Computed values

Crystal  Space group  Case  Theory  Result
Mg1 S4 Se1 Zn4  Imm2, No. 44  -  PBEsol  theoretical smallest direct gap 1.934 eV
Cr1 Hf1 N4 Zr2  C2, No. 5  on the lattice of HfZr2TiN4  r2SCAN  DOS near EF (about ±0.4 eV) 0.339 states/eV per atom; spin polarization ratio near the Fermi energy 14.85 %; highest spin magnetic moment among all atomic sites 2.780 Bohr magnetons